Calculations on C₂H₅ overlayer on Co(0001) (0.85 nm² cell) with optB88-vdW//rev-vdW-DF2 (remark: not checked against measurements; a forced packing, past saturation) yield an E_f per adsorbate at 10.6 nm⁻² (average, referenced to CH₄(g) and H₂(g)) of 2.24 eV. With rev-vdW-DF2, we obtain for PtSi(011) (Si termination, axes b < a < c) with a CN adlayer (1.58 nm² cell) (remark: not checked against measurements; the surface itself rearranges; at best metastable in rev-vdW-DF2; a forced packing, past saturation) an average formation energy per adsorbate at a coverage of 10.8 nm⁻², relative to gas-phase CH₄, NH₃ and H₂ of 3.10 eV. With r2SCAN+rVV10//rev-vdW-DF2, we obtain for the Cl* adlayer on Si-terminated ZrSi₂(021) (cell axes c < a < b) (0.92 nm² cell) (remark: not checked against measurements; the surface itself rearranges; at best metastable in rev-vdW-DF2; may be far too high, as forms that rebuild the surface were set aside) an average formation energy per adsorbate at a coverage of 12.0 nm⁻², relative to gas-phase Cl₂ of -1.93 eV. With RPBE//rev-vdW-DF2, we obtain for CN overlayer on Ru(0001) (1.02 nm² cell) (remark: at best metastable in rev-vdW-DF2) an average formation energy per adsorbate at a coverage of 11.8 nm⁻², relative to gas-phase CH₄, NH₃ and H₂ of 3.48 eV. Calculations on an adlayer of NH on Mo(111) (1.2 nm² cell) with optB88-vdW//rev-vdW-DF2 (remark: the surface itself rearranges) yield an E_f per adsorbate at 9.2 nm⁻² (average, referenced to NH₃(g) and H₂(g)) of -0.87 eV, an E_f per adsorbate at 11.6 nm⁻² (average, referenced to NH₃(g) and H₂(g)) of -0.78 eV, an E_f per adsorbate at 12.5 nm⁻² (average, referenced to NH₃(g) and H₂(g)) of -0.68 eV, an E_f per adsorbate at 17.5 nm⁻² (average, referenced to NH₃(g) and H₂(g)) of -0.29 eV and an E_f per adsorbate at 19.1 nm⁻² (average, referenced to NH₃(g) and H₂(g)) of -0.17 eV. Calculations on an adlayer of N(CH3)2 on Al/Sc-terminated Al3Sc(111) (1.16 nm² cell) with optB88-vdW//rev-vdW-DF2 (remark: not checked against measurements; the surface itself rearranges; at best metastable in rev-vdW-DF2; may be far too high, as forms that rebuild the surface were set aside) yield an average formation energy per adsorbate at a coverage of 6.9 nm⁻², relative to gas-phase CH₄, NH₃ and H₂ of 1.69 eV. With r2SCAN+rVV10//rev-vdW-DF2, we obtain for an adlayer of CH3O on Si-terminated Mo5Si3(110) (1.01 nm² cell) (remark: not checked against measurements; the surface itself rearranges; may be far too high, as forms that rebuild the surface were set aside) an average formation energy per adsorbate at a coverage of 12.9 nm⁻², relative to gas-phase CH₄, H₂O and H₂ of 0.98 eV. With r2SCAN+rVV10//rev-vdW-DF2, we obtain for an adlayer of iPr-amd on Al/Co-terminated CoAl(110) (1.6 nm² cell, iPr-amd: N,N'-diisopropylacetamidinate) (remark: not checked against measurements; a forced packing, past saturation; the slab's lower magnetic state isn't used) an average formation energy per adsorbate at a coverage of 2.5 nm⁻², relative to gas-phase CH₄, NH₃ and H₂ of 7.17 eV. Calculations on an adlayer of atomic F on N-terminated ε-TaN(10-11) (1.12 nm² cell) with optB88-vdW//rev-vdW-DF2 (remark: not checked against measurements) yield an average formation energy per adsorbate at a coverage of 0.9 nm⁻², relative to gas-phase F₂ of -5.16 eV, an average formation energy per adsorbate at a coverage of 3.6 nm⁻², relative to gas-phase F₂ of -5.15 eV, an average formation energy per adsorbate at a coverage of 7.1 nm⁻², relative to gas-phase F₂ of -4.82 eV, an average formation energy per adsorbate at a coverage of 10.7 nm⁻², relative to gas-phase F₂ of -4.51 eV and an average formation energy per adsorbate at a coverage of 12.5 nm⁻², relative to gas-phase F₂ of -4.29 eV. Calculations on an adlayer of BH on Rh(111) (1.01 nm² cell) with RPBE//rev-vdW-DF2 yield an E_f per adsorbate at 15.9 nm⁻² (average, referenced to BH₃(g) and H₂(g)) of -1.48 eV, an E_f per adsorbate at 17.9 nm⁻² (average, referenced to BH₃(g) and H₂(g)) of -1.29 eV, an E_f per adsorbate at 19.9 nm⁻² (average, referenced to BH₃(g) and H₂(g)) of -1.16 eV and an E_f per adsorbate at 23.8 nm⁻² (average, referenced to BH₃(g) and H₂(g)) of -0.86 eV. Calculations on an adlayer of CH3C on Al-terminated Al3Ti(110) (1.4 nm² cell) with optB88-vdW//rev-vdW-DF2 (remark: not checked against measurements) yield an E_f per adsorbate at 0.7 nm⁻² (average, referenced to CH₄(g) and H₂(g)) of 1.82 eV, an E_f per adsorbate at 2.9 nm⁻² (average, referenced to CH₄(g) and H₂(g)) of 1.86 eV, an E_f per adsorbate at 4.3 nm⁻² (average, referenced to CH₄(g) and H₂(g)) of 1.92 eV and an E_f per adsorbate at 5.0 nm⁻² (average, referenced to CH₄(g) and H₂(g)) of 1.99 eV. Calculations on the SiCl adlayer on the Si-terminated (101̄1) surface of hexagonal MoSi₂ (1.07 nm² cell) with r2SCAN+rVV10//rev-vdW-DF2 (remark: not checked against measurements) yield an average formation energy per adsorbate at a coverage of 0.9 nm⁻², relative to gas-phase SiH₄, HCl and H₂ of -1.77 eV, an average formation energy per adsorbate at a coverage of 1.9 nm⁻², relative to gas-phase SiH₄, HCl and H₂ of -1.80 eV, an average formation energy per adsorbate at a coverage of 2.8 nm⁻², relative to gas-phase SiH₄, HCl and H₂ of -1.83 eV, an average formation energy per adsorbate at a coverage of 3.7 nm⁻², relative to gas-phase SiH₄, HCl and H₂ of -1.74 eV, an average formation energy per adsorbate at a coverage of 4.7 nm⁻², relative to gas-phase SiH₄, HCl and H₂ of -1.67 eV and an average formation energy per adsorbate at a coverage of 5.6 nm⁻², relative to gas-phase SiH₄, HCl and H₂ of -1.62 eV. Calculations on an adlayer of SiH on Ir(111) (1.03 nm² cell) with r2SCAN+rVV10//rev-vdW-DF2 yield an E_f per adsorbate at 12.6 nm⁻² (average, referenced to SiH₄(g) and H₂(g)) of -1.53 eV and an E_f per adsorbate at 15.5 nm⁻² (average, referenced to SiH₄(g) and H₂(g)) of -0.97 eV. With RPBE//rev-vdW-DF2, we obtain for an adlayer of Cp on Si-terminated C54-TiSi2(111) (1.82 nm² cell) (remark: not checked against measurements) an E_f per adsorbate at 5.0 nm⁻² (average, referenced to CH₄(g) and H₂(g)) of 7.52 eV. With rev-vdW-DF2, we obtain for an adlayer of atomic N on Si-terminated IrSi(011) (axes b < a < c) (1.57 nm² cell) (remark: not checked against measurements; the surface itself rearranges; lies above a mixture of thinner and denser layers in rev-vdW-DF2) an average formation energy per adsorbate at a coverage of 2.5 nm⁻², relative to gas-phase N₂ of 0.73 eV and an average formation energy per adsorbate at a coverage of 5.1 nm⁻², relative to gas-phase N₂ of 0.65 eV. With RPBE//rev-vdW-DF2, we obtain for CHC adlayer on the Al/Ir-terminated IrAl(110) surface (1.02 nm² cell) (remark: not checked against measurements) an E_f per adsorbate at 1.0 nm⁻² (average, referenced to CH₄(g) and H₂(g)) of 3.54 eV, an E_f per adsorbate at 2.0 nm⁻² (average, referenced to CH₄(g) and H₂(g)) of 3.63 eV, an E_f per adsorbate at 2.9 nm⁻² (average, referenced to CH₄(g) and H₂(g)) of 3.65 eV, an E_f per adsorbate at 3.9 nm⁻² (average, referenced to CH₄(g) and H₂(g)) of 3.78 eV, an E_f per adsorbate at 4.9 nm⁻² (average, referenced to CH₄(g) and H₂(g)) of 3.83 eV and an E_f per adsorbate at 5.9 nm⁻² (average, referenced to CH₄(g) and H₂(g)) of 3.86 eV. With optB88-vdW//rev-vdW-DF2, we obtain for an adlayer of CoCp on Si-terminated CoSi2(111) (1.12 nm² cell) (remark: not checked against measurements) an average formation energy per adsorbate at a coverage of 0.9 nm⁻², relative to bulk Co and gas-phase CH₄ and H₂ of 4.17 eV, an average formation energy per adsorbate at a coverage of 1.8 nm⁻², relative to bulk Co and gas-phase CH₄ and H₂ of 4.30 eV, an average formation energy per adsorbate at a coverage of 2.7 nm⁻², relative to bulk Co and gas-phase CH₄ and H₂ of 4.39 eV and an average formation energy per adsorbate at a coverage of 3.6 nm⁻², relative to bulk Co and gas-phase CH₄ and H₂ of 4.96 eV. Calculations on atomic O adsorbed on Si-terminated RhSi(011) (MnP structure type, axes b < a < c) (1.58 nm² cell) with rev-vdW-DF2 (remark: not checked against measurements; the surface itself rearranges; at best metastable in rev-vdW-DF2; may be far too high, as forms that rebuild the surface were set aside) yield an average formation energy per adsorbate at a coverage of 15.2 nm⁻², relative to gas-phase O₂ of -2.20 eV. Calculations on an adlayer of TiCp on Si-terminated TiSi(210) (axes b < c < a) (0.97 nm² cell) with RPBE//rev-vdW-DF2 (remark: not checked against measurements; the program warned about an electronic state) yield an average formation energy per adsorbate at a coverage of 3.1 nm⁻², relative to bulk Ti and gas-phase CH₄ and H₂ of 5.65 eV. With optB88-vdW//rev-vdW-DF2, we obtain for an adlayer of atomic H on N/Ti-terminated TiN(100) (1.07 nm² cell) (remark: not checked against measurements) an average formation energy per adsorbate at a coverage of 0.9 nm⁻², relative to gas-phase H₂ of 0.19 eV, an average formation energy per adsorbate at a coverage of 3.7 nm⁻², relative to gas-phase H₂ of 0.32 eV, an average formation energy per adsorbate at a coverage of 5.6 nm⁻², relative to gas-phase H₂ of 0.34 eV, an average formation energy per adsorbate at a coverage of 9.3 nm⁻², relative to gas-phase H₂ of 0.36 eV and an average formation energy per adsorbate at a coverage of 11.2 nm⁻², relative to gas-phase H₂ of 0.40 eV. Calculations on CN adsorbed on Si-terminated tetragonal WSi₂(112) (1.24 nm² cell) with RPBE//rev-vdW-DF2 (remark: not checked against measurements; the surface itself rearranges) yield an average formation energy per adsorbate at a coverage of 4.8 nm⁻², relative to gas-phase CH₄, NH₃ and H₂ of 2.82 eV and an average formation energy per adsorbate at a coverage of 9.6 nm⁻², relative to gas-phase CH₄, NH₃ and H₂ of 3.22 eV. With RPBE//rev-vdW-DF2, we obtain for CsCl-type RuSi(110) slab with Ru/Si termination and a SiCl adsorbate layer (0.97 nm² cell) (remark: not checked against measurements; at best metastable in rev-vdW-DF2) an average formation energy per adsorbate at a coverage of 8.2 nm⁻², relative to gas-phase SiH₄, HCl and H₂ of -0.63 eV. Calculations on an adlayer of CH3O on Ni-terminated δ-Ni2Si(100) (axes b < a < c) (1.05 nm² cell) with RPBE//rev-vdW-DF2 (remark: not checked against measurements) yield an average formation energy per adsorbate at a coverage of 1.0 nm⁻², relative to gas-phase CH₄, H₂O and H₂ of 1.06 eV, an average formation energy per adsorbate at a coverage of 2.9 nm⁻², relative to gas-phase CH₄, H₂O and H₂ of 1.09 eV, an average formation energy per adsorbate at a coverage of 3.8 nm⁻², relative to gas-phase CH₄, H₂O and H₂ of 1.16 eV, an average formation energy per adsorbate at a coverage of 5.7 nm⁻², relative to gas-phase CH₄, H₂O and H₂ of 1.30 eV, an average formation energy per adsorbate at a coverage of 7.6 nm⁻², relative to gas-phase CH₄, H₂O and H₂ of 1.40 eV and an average formation energy per adsorbate at a coverage of 10.5 nm⁻², relative to gas-phase CH₄, H₂O and H₂ of 1.94 eV. Calculations on an adlayer of CH3O on Cu(111) (0.9 nm² cell) with r2SCAN+rVV10//rev-vdW-DF2 yield an average formation energy per adsorbate at a coverage of 8.9 nm⁻², relative to gas-phase CH₄, H₂O and H₂ of 1.02 eV and an average formation energy per adsorbate at a coverage of 10.0 nm⁻², relative to gas-phase CH₄, H₂O and H₂ of 1.16 eV.